DFT results

Ba₂PdCu₃Ga₄ in P4̄m2, tetragonal was studied in WC (remark: doubtful: it includes the strain energy of another functional's geometry), where its E_f equals -0.3 eV/atom.
Ba₂MgF₆ in I4/mmm, tetragonal was studied in vdW-DF2, where its E_f equals -4.4 eV/atom.